* ruthenium trioxide (RuO₃) (space group Cmc2₁): r2SCAN+rVV10 net magnetic moment 0.00 μB/atom
* CoGaNbO6 (space group C2): r2SCAN+U (remark: the magnetic order is undecided) net magnetic moment 0.11 μB/atom
* Sr₄Nd₄N₂H₇F₇ (space group F4̄3m): r²SCAN (remark: 4f moments left out) net magnetic moment 0.00 μB/atom
* KBe₅Al₄B₁₁O₂₈ (space group P2): r²SCAN net magnetic moment 0.00 μB/atom
* ThVB₄ (space group Cmmm): r²SCAN net magnetic moment 0.00 μB/atom
* Zr₂AgSi (space group P2/m): r²SCAN net magnetic moment 0.00 μB/atom
* ScIn₃Se₆ (space group Pm): r2SCAN+rVV10 net magnetic moment 0.00 μB/atom
* Mg₂NbN₃ (space group Fddd): r²SCAN net magnetic moment 0.00 μB/atom
* NaMgIrH₆ (space group P4̄3m): r²SCAN net magnetic moment 0.00 μB/atom
* Sc2Mn5 (space group I4/mmm): r²SCAN net magnetic moment 0.00 μB/atom
* YIn₃O₃ (space group P3m1): r²SCAN net magnetic moment 0.00 μB/atom
* Ta₂Zn₄N (space group P3): GGA-PBEsol net magnetic moment 0.00 μB/atom
* PbSe2 (space group Pa-3): r2SCAN+rVV10 net magnetic moment 0.00 μB/atom
* KNa₂AcBi₂Se₆ (space group C2/m): r2SCAN+rVV10 net magnetic moment 0.00 μB/atom
* LaHfO₂(AsO₄) (space group Pc): r2SCAN+rVV10 net magnetic moment 0.00 μB/atom
* MoMn2 (space group P63/mmc): r²SCAN net magnetic moment 0.00 μB/atom